## Ag1 Ga1 Te3 Zn1 [I$\bar{4}$2d, #122]
r²SCAN+rVV10 results
density: 5.88 g cm⁻³
E$_{hull}$ (compound itself excluded from the hull): 10 meV per atom
atomisation energy per atom: 2.94 eV atom⁻¹

## Ni1 O9 S3 [Cc, #9], (20$\bar{1}$) surface
r²SCAN+U results
surface formation energy: 0.33 J/m2

## Ca2SF2 [P-3m1]
r²SCAN results
computed E$_g$: 4.04 eV

## monoclinic Gd$_2$O$_3$
r²SCAN results
wavenumber of the lowest optical phonon at the Γ point: 68 cm⁻¹

## Si1 Te4 Zn2 [I$\bar{4}$2m, #121]
r²SCAN results
aa component of the lattice thermal conductivity tensor at 300 K (BTE with r2SCAN force constants): 4.71 W/(m K)
BTE-calculated b-direction phonon thermal conductivity κ$_{ph}$ at 300 K in r2SCAN: 4.71 W/(m K)
lattice contribution to the c-axis thermal conductivity at 300 K from Boltzmann transport theory at the r2SCAN level: 6.95 W/(m K)
phonon mean free path at which the normalized cumulative κ$_L$ reaches 0.5 (BTE with r2SCAN, T = 300 K): 113.3 nm
isotopically pure average lattice thermal conductivity at 300 K (r2SCAN, BTE): 5.58 W/(m K)
proportion of heat-carrying phonon scattering due to four-phonon interactions in an r2SCAN BTE calculation at 300 K: 9.4 %

## O4 Sc2 Sr1 [Cmcm, #63]
r²SCAN results
aa component of the lattice thermal conductivity tensor at 300 K (BTE with r2SCAN force constants): 11.27 W/(m K)
BTE-calculated b-direction phonon thermal conductivity κ$_{ph}$ at 300 K in r2SCAN: 6.90 W/(m K)
lattice contribution to the c-axis thermal conductivity at 300 K from Boltzmann transport theory at the r2SCAN level: 7.89 W/(m K)
phonon mean free path at which the normalized cumulative κ$_L$ reaches 0.5 (BTE with r2SCAN, T = 300 K): 32.3 nm
isotopically pure average lattice thermal conductivity at 300 K (r2SCAN, BTE): 8.71 W/(m K)
proportion of heat-carrying phonon scattering due to four-phonon interactions in an r2SCAN BTE calculation at 300 K: 5.9 %

## Dy3Cu3Sb4 [I-43d], (110) surface
r²SCAN results
surface formation energy: 1.10 J/m2

## C2 Nb2 Ti1 [C2/c, #15]
r²SCAN results
line resistivity at 8 nm linewidth and 300 K (square cross-section, r2SCAN): 58.5 micro-ohm cm

## Al1 N1 Zr2 [P6$_3$/mmc, #194]
r²SCAN results
ħω_p (r²SCAN): 4.08 eV
line resistivity at 8 nm linewidth and 300 K (square cross-section, r2SCAN): 37.4 micro-ohm cm
Ziman resistivity ρ$_e$-ph at T = 77 K (r²SCAN): 2.66 micro-ohm cm
Drude mean free time of electrons at 300 K from the r2SCAN functional: 12.0 fs
r2SCAN relative temperature coefficient of the electron-phonon resistivity, d(ln ρ)/dT, at 300 K: 0.401 % per K
r2SCAN electrical resistivity anisotropy ratio (max/min): 1.33

## Al4 Ni1 Zn1 [I4$_1$/amd, #141]
r²SCAN with the coupling to phonons results
Sommerfeld coefficient γ (r2SCAN, SOC-corrected where applicable): 5.63 mJ/(mol K²)

## Co1 La2 Mn1 O6 [C2/m, #12], (211) surface
r²SCAN results
valence band maximum below the vacuum level: 4.91 eV

## Ti3GeO8 [Amm2]
r²SCAN results
computed E$_g$: 2.06 eV

## rock salt SrO [Fm$\bar{3}$m, #225]
harmonic phonons in HSE06 (as a correction to r²SCAN's) results
mean phonon wavenumber at the HSE06 level: 221 cm⁻¹
zero-point vibrational energy calculated with HSE06: 41.1 meV per atom
minimum HSE06 phonon frequency at q-points that double the primitive cell (imaginary shown as negative): 103.7 cm⁻¹
HSE06 maximum phonon frequency ω$_{max}$: 468 cm⁻¹

## Ba1 Bi2 O1 Sr3 [I4mm, #107]
r²SCAN+rVV10 results
cell volume per atom: 32.7 A^3/atom

## Cl1 Cu1 H3 N1 [I2$_1$3, #199], (321) surface
r²SCAN+rVV10 results
surface formation energy: 0.23 J/m2

## NaCl-type BaO
a photodiode's simulation (drift-diffusion, with HSE06's gap and AMSET on r²SCAN's bands) results
photodiode f$_{3dB}$: 1.61 GHz
efficiency-bandwidth product: 1.61 GHz
saturation current density J$_{sat}$: 584.8 A/cm²
quantum efficiency at a wavelength of 193 nm: 100 %

## Fe3 Sc2 Si1 [P6$_3$/mmc, #194], (10$\bar{1}$2) surface
r²SCAN results
vacuum work function: 3.32 eV

## Al1 Hf2 Tc1 [P4/mmm, #123]
r²SCAN with the coupling to phonons results
electronic heat capacity coefficient γ$_{el}$ (r2SCAN functional): 2.49 mJ/(mol K²)

## Au1 Ga1 K2 [R3m, #160]
rev-vdW-DF2 results
density: 3.75 g cm⁻³
E$_{hull}$ (compound itself excluded from the hull): 39 meV per atom
electronic density of states at the Fermi level N(E$_F$): 0.60 per eV per atom

## Y6ZrO12 [R-3], (0001) surface
r²SCAN results
remark: may be polar
surface formation energy: 0.87 J/m2

## Ca3 In2 O6 [Pmc2$_1$, #26]
r²SCAN with independent particles and HSE06's gap results
Abbe number: 33.6
polarization anisotropy of the absorption onset: 0.20 eV
ion-clamped dielectric constant within the independent-particle approximation (IPA): 3.65

## Li1 Na1 S2 Zn1 [P3m1, #156]
r²SCAN+rVV10 results
cell volume per atom: 17.9 A^3/atom

## Sr2Al7Ge [P4mm]
r²SCAN results
formation enthalpy: -0.28 eV atom⁻¹

## Ga1 Hf2 N1 Zr1 [Cmcm, #63]
the Boltzmann equation for a metal (r²SCAN, scaled by Ziman's formula, with PBEsol's spin-orbit correction) results
phonon-limited resistivity at 77 K from the Ziman formula (r2SCAN, including any spin-orbit correction): 4.54 micro-ohm cm

## Au1 La1 O3 [Pbcm, #57]
HSE06 results
computed minimum direct energy gap: 3.51 eV
computed band gap with SOC: 3.45 eV

## Bi2 La4 Sn1 [I$\bar{4}$2d, #122], (112) surface
r²SCAN+rVV10 results
surface formation energy: 0.97 J/m2

## Ga5 Nd3 O14 Si1 [P3, #143]
DD-RSH-CAM results
remark: 4f levels left out
computed E$_g$: 6.97 eV

## TaO(AsO4) [Pnma]
HSE06 results
ε$_{inf}$: 3.27
wavenumber of the lowest optical phonon at the Γ point: -45 cm⁻¹
highest Γ-point phonon frequency including LO–TO splitting: 1099 cm⁻¹

## Au2 Hf1 Zn1 [Fm$\bar{3}$m, #225]
r²SCAN results
compression modulus: 154 GPa

## NaCaTa2O6 [R32]
r²SCAN results
net spin moment: 0.00 μ_B/atom

## SrSn3Te4 [Pm], start: r²SCAN, carriers: holes
G0W0 from r²SCAN results
G0W0 hole effective mass along the lightest direction: 0.18 m_e
G0W0 hole effective mass along the heaviest direction: 1.35 m_e
assured m*$_{DOS}$,h (G₀W₀): 0.38 m_e
hole complexity factor (G0W0): 1.1
assured Fermi surface complexity factor for holes from G0W0: 1.1

## Al2 Se3 [Cc, #9]
r²SCAN results
κ$_L$ along the highest-κ direction at 300 K (r2SCAN, BTE): 6.94 W/(m K)